Simulation summary

V5O12 (space group C2) by CHGNet 0.3.0 (machine-learned potential) → average volume per atom 14.9 Å^3/atom
Sr2HfSnO6 (space group P4/mmm) by r2SCAN → harmonic average of the effective mass of holes over crystal directions 1.408 m0